Computed values

1. gaseous Mo(PMe3)2, name: bis(trimethylphosphine)molybdenum: ωB97M-V//ωB97X-D3(BJ) contribution of molybdenum 5s atomic orbitals to the molecular orbital that loses an electron on vertical ionization 54 %, contribution of molybdenum 4d atomic orbitals to the molecular orbital that loses an electron on vertical ionization 42 %, r_rms (ionized orbital, vertical ionization) 2.1 Å
2. gaseous Mo(O)Me, name: methyloxomolybdenum: ωB97M-V//ωB97X-D3(BJ) contribution of molybdenum 5s atomic orbitals to the molecular orbital that loses an electron on vertical ionization 39 %, contribution of molybdenum 4d atomic orbitals to the molecular orbital that loses an electron on vertical ionization 35 %, contribution of oxygen 2p atomic orbitals to the molecular orbital that loses an electron on vertical ionization 16 %, fraction of the vertically ionized orbital outside the occupied free-atom shells 9 %, r_rms (ionized orbital, vertical ionization) 1.6 Å
3. gaseous Mo(OMe), name: methoxomolybdenum: ωB97M-V//ωB97X-D3(BJ) contribution of molybdenum 5s atomic orbitals to the molecular orbital that loses an electron on vertical ionization 61 %, contribution of molybdenum 4d atomic orbitals to the molecular orbital that loses an electron on vertical ionization 26 %, contribution of oxygen 2p atomic orbitals to the molecular orbital that loses an electron on vertical ionization 6 %, fraction of the vertically ionized orbital outside the occupied free-atom shells 7 %, r_rms (ionized orbital, vertical ionization) 1.8 Å